Formula  Space group  System  Method  Remark  Result
diamond-cubic Ge  No. 227  Cr at a substitutional site (Cr_{Ge}), charge-state-specific ground-state geometry  DFT-r2SCAN  -  relaxation volume (charge 0) 2.0 Å³; slope of the formation energy with tensile biaxial strain in the (001) plane (charge 0) -12 meV/%; slope of the formation energy with tensile strain under uniaxial stress along [110] (charge 0) -6 meV/%
Al(CH3CH(CH2)CH3)I adsorbed on Al-terminated γ-TiAl(110)  -  -  RPBE//rev-vdW-DF2  the same calculation in rev-vdW-DF2 missed its lab check; some starts fell apart, so it may be short-lived  formation energy (against Al(s), CH4(g), HI(g) and H2(g)) 1.46 eV
gas-phase dissociation HfCl(OMe)2⁺ → HfCl(OMe)⁺ + OCH3  -  -  ωB97M-V//ωB97X-D3(BJ)  not checked against measurements  dissociation energy at 0 K 5.37 eV
amorphous In-Ga-Zn oxide (In:Ga:Zn = 10:1:1)  -  In atom (bonded to 5 O at 2.04 to 2.30 Å), defect-free, quenched sample 4  r²SCAN with semicore states  such values missed their lab check, which had only other elements; a learned potential made the glass  quadrupole coupling C_Q of ¹¹⁵In -365 MHz